DFT results

With r2SCAN+rVV10, we obtain for Si(100) 2×1 with both atoms of every dimer bearing one H, after 5.1 HF per nm² have adsorbed (1.18 nm² slab cell) (remark: a rebuilt layer, which a real surface needn't reach; from a provisional projection) a mean ICOHP before the modification step for the back bonds to silicon that remain intact, at a lifted surface silicon atom bonded to 3 of the added fluorine atoms of -5.06 eV and a post-modification mean ICOHP of intact back-bonds to Si, for lifted surface Si bonded to 3 added F of -6.19 eV. With r2SCAN+rVV10, we obtain for β-Si3N4(10-10) with 4.5 HBr/nm² adsorbed on the bare surface (1.32 nm² slab cell) (remark: a rebuilt layer, which a real surface needn't reach; from a provisional projection) a pre-modification mean ICOHP of the back bonds to Si that survive, at surface N that becomes bonded to 1 added H of -10.63 eV and a mean ICOHP per intact N–Si back bond in the modified surface, surface N carrying 1 added H of -8.46 eV. Calculations on amorphous Si2N2O with 1.7 NH2, 3.4 OH and 3.4 NH per nm², after adsorbing 3.4 HF per nm² (1.18 nm² slab cell) with r2SCAN+rVV10 (remark: a rebuilt layer, which a real surface needn't reach; from a provisional projection; one patch of a glass that a learned potential made; the starting surface has a lower form) yield a pre-modification mean ICOHP of the back bonds to Si that survive, at surface N that becomes bonded to 1 added H of -8.17 eV and a mean ICOHP per intact N–Si back bond in the modified surface, surface N carrying 1 added H of -8.61 eV.